DFT results

According to r2SCAN+rVV10, bismuth phosphide (C2/m) has a calculated electronic band gap of a single layer of 0.00 eV.
According to r2SCAN with HSE06 band edges, promethium replacing bismuth (Pm_Bi) in dreyerite (BVO) (in the growth that favours it most) has a formation energy at the VBM for charge state 0 of 0.03 eV.
According to r2SCAN, Al on Ge's site next to F on O's site in alpha-quartz GeO2 (P3121) has a (0/+1) defect level above the top of the valence band of 0.04 eV.
According to r2SCAN, the (010) surface of Sr2ScSbO6 (P21/c) (ending in 2 O over Sr2ScSbO2) has a height of occupied surface states above the valence-band maximum (VBM) of 0.47 eV, an unoccupied surface-state position below the conduction band edge of 1.25 eV and a mean in-plane tensile surface stress of 0.8 N/m.
According to r2SCAN with HSE06 band edges, Tb on Sn's site in SnNb2O6 (C2/c) (in the growth that favours it most) (remark: further charges may be stable) has a formation energy at the VBM for charge state +1 of -0.65 eV.
At the r2SCAN with HSE06 band edges level, a vacancy on the oxygen sublattice (V_O) in Na3Ag3W2O6F6 (R-3) (remark: further charges may be stable) shows a 0–0 transition energy for electron capture starting from charge state +2 of 2.67 eV, a relaxation energy for electron capture in charge state +2 of 1.52 eV, a luminescence band maximum for radiative capture of an electron by the defect with charge +2 of 1.15 eV and an emission FWHM at 300 K for electron capture in charge state +2 of 0.71 eV.
At the r2SCAN level, the Ca2Pd3GaSi4 (001) surface (P-4m2) (Ca termination above Si) shows an E_vac − E_F of 2.4 eV.
According to HSE06, a vacancy on the strontium sublattice (V_Sr) in ordered Sr2.5Ca0.5AlO4F (Fmm2) (site 8d at 0.17 0 0.34) (remark: further charges may be stable) has a (0/+2) defect level above the top of the valence band of 0.04 eV, a (0/+2) defect level below the bottom of the conduction band of 5.96 eV, a (-2/0) defect level above the top of the valence band of 0.90 eV and a (-2/0) defect level below the bottom of the conduction band of 5.09 eV.
At the r2SCAN+rVV10 level, a self-localized electron in CaLaAgTe3 (P2_1/m) (remark: no self-trapped carrier was found) shows a trapping energy E_trap of 0.00 eV.
At the HSE06 level, the Ba2CrO5 (100) surface (C2/m) (O termination above Cr, from the bulk band edges) shows a valence band maximum below the vacuum level of 6.4 eV.
At the HSE06 level, interstitial copper paired with carbon replacing silicon (Cu_i–C_Si) in alpha-quartz silica (P3_221) (remark: C_Si–Cu_i(-3) can rearrange into a lower defect; the host may rearrange around C_Si–Cu_i(-3); some electrons of C_Si–Cu_i(-3) may be the host's own; C_Si–Cu_i(-3) may not be converged; C_Si–Cu_i can rearrange into a lower defect; some electrons of C_Si(-2) may be the host's own; the host may rearrange around C_Si(-2); the host may rearrange around Cu_i(-1)) shows a pairing energy (isolated defects minus complex) for (C_Si–Cu_i)^-3 from C_Si^-2 + Cu_i^-1 of 1.81 eV.
According to r2SCAN, a randomly substituted solid solution of Cu1.5In0.5O (Pn-3m) (remark: The cell didn't keep the structure that is given, since its atoms moved up to 1.4 Å from their sites, so its values are those of a distorted form) has a mixing energy of -38.3 meV atom⁻¹, a symmetric Margules parameter W of -0.306 eV per shared site, a density ρ of 6.41 g/cm3 and a (V − V_Vegard)/V_Vegard of 0.1 %.